Simulation summary

Task: estimate the Boltzmann equation in r2SCAN result for Ag₄TeSe₅ [I4/m].
Answer: mean width of the phonons, as a share of their frequency, at 300 K by the Boltzmann equation in r2SCAN 18.60 %

Task: estimate the Boltzmann equation in r2SCAN result for scheelite-type rubidium pertechnetate.
Answer: mean width of the phonons, as a share of their frequency, at 300 K by the Boltzmann equation in r2SCAN 13.96 %

Task: estimate the Boltzmann equation in r2SCAN result for Sr₃Ag₂O₅ [I4̄m2] (temperature: 300).
Answer: mean width of the phonons, as a share of their frequency, at 300 K by the Boltzmann equation in r2SCAN 3.98 % and share of the lattice thermal conductivity that is tunnelling between modes at 300 K by the Boltzmann equation in r2SCAN 12.23 %

Task: estimate the Boltzmann equation in r2SCAN+rVV10 result for platinum(IV) selenide [P3̄m1] (temperature: 300) (remark: relaxed again to a c axis 10% shorter than its try's).
Answer: mean width of the phonons, as a share of their frequency, at 300 K by the Boltzmann equation in r2SCAN 0.31 % and share of the lattice thermal conductivity that is tunnelling between modes at 300 K by the Boltzmann equation in r2SCAN 0.21 %

Q: What does Boltzmann equation in r2SCAN+rVV10 give for GdGaCl [R3̄m] (temperature: 300)?
A: The mean width of the phonons, as a share of their frequency, at 300 K by the Boltzmann equation in r2SCAN is 1.00 % and the share of the lattice thermal conductivity that is tunnelling between modes at 300 K by the Boltzmann equation in r2SCAN is 1.03 %.

Task: estimate the Boltzmann equation in r2SCAN result for monoclinic yttrium oxide hydroxide.
Answer: mean width of the phonons, as a share of their frequency, at 300 K by the Boltzmann equation in r2SCAN 89.36 %

Q: What does Boltzmann equation in r2SCAN give for Sc₃Al₅O₁₂ [Ia3̄d]?
A: The mean width of the phonons, as a share of their frequency, at 300 K by the Boltzmann equation in r2SCAN is 2.60 %.

Task: estimate the Boltzmann equation in r2SCAN result for cesium hydrogen sulfide [I4/m].
Answer: mean width of the phonons, as a share of their frequency, at 300 K by the Boltzmann equation in r2SCAN 25.71 %